* AlF3 in the amorphous phase, reaction Al* + 3 F* + 2 HCl(g) → Al vacancy + AlFCl2(g) + 2 HF(g) at a top Al atom (originally bonded to 5 F), 1.39 nm² cell: r2SCAN+rVV10 (remark: this method missed its lab check on which materials etch; one site of one small amorphous model) energy change of the overall reaction per etched atom 4.83 eV
* gas-phase abstraction Pt(MeCp)(CH3)3 + CH3 → Pt(MeCp)(CH2)(CH3)2 + CH4: transition-state theory with Eckart tunneling on ωB97M-V//ωB97X-D3(BJ) (remark: not checked against measurements) log10 of the bimolecular rate constant in cm³/(molecule·s) at 100 °C (high-pressure limit) -19.4, log10 of the bimolecular rate constant in cm³/(molecule·s) at 200 °C (high-pressure limit) -18.4, log10 of the bimolecular rate constant in cm³/(molecule·s) at 300 °C (high-pressure limit) -17.6, log10 of the bimolecular rate constant in cm³/(molecule·s) at 400 °C (high-pressure limit) -17.0
* amorphous multicomponent oxide with In, Ga and Zn cations in a mole ratio of 3:1:1, O atom (bonded to 2 In, 1 Ga and 1 Zn at 1.91 to 2.51 Å), defect-free, quenched sample 3: r2SCAN meta-GGA (remark: such values missed their lab check; a learned potential made the glass) ¹⁷O quadrupole coupling constant (C_Q) 1.94 MHz, quadrupolar asymmetry 0.39
* gas-phase dissociative ionization e⁻ + GaMe2(NEt2) → GaMe(NEt2) + CH3⁺ + 2 e⁻: B2GP-PLYP-D3(BJ)//ωB97X-D3(BJ) (remark: not checked against measurements) thermodynamic threshold (T = 0 K) 13.01 eV
* gas-phase reaction InH2(NH2) → InH + NH3: ωB97M-V//PBE0-D3(BJ) (remark: not checked against measurements) ΔH(298 K) of reaction 26.2 kJ mol⁻¹, Gibbs free energy of reaction at 298 K and 1 bar -9 kJ mol⁻¹, Gibbs free energy of reaction at 500 K and 1 bar -32 kJ mol⁻¹, Gibbs free energy of reaction at 700 K and 1 bar -55 kJ mol⁻¹
* non-crystalline InGaZnO4, Ga atom (bonded to 5 O; 3.92 Å from the defect) at an O vacancy holding one H (charge -1; as H on metal; the missing O was bonded to 2 Ga and 1 Zn; nearest metals Ga at 1.6 Å, Zn at 1.6 Å, Ga at 1.9 Å, Zn at 3.6 Å and Ga at 3.8 Å): r2SCAN meta-GGA (remark: not checked against measurements; a learned potential made the glass; metals trap two of the electrons, and in HSE06 such forms are almost never as stable as charge +1; includes a lasting rearrangement of the glass; without the cell's charged background, about 0.2 eV higher per unit of positive charge; with the core hole its sign may differ) initial-state Ga 1s binding energy relative to the average for gallium in the defect-free film 0.40 eV, Ga 1s binding energy shift in the initial-state approximation, relative to the same atom without the defect -0.09 eV
* CH2C(CH)N* dissociation to CH2CN* + CH* on TaSi2(10-12)-Si: r2SCAN+rVV10//rev-vdW-DF2 (remark: not checked against measurements) ΔE of reaction with adsorbates at infinite separation 0.30 eV
* aqueous-phase ligand substitution [ZnF2(H2O)4] + F⁻ → [ZnF3(H2O)2]⁻ + 2 H2O: r2SCAN-D4/SMD//B3LYP-D4 with no outer waters (remark: the same calculation in ωB97M-V/SMD missed its lab check; the method's mean absolute error on like measurements is 8.8 log units) log stability constant (log₁₀ K) at 25 °C 12.0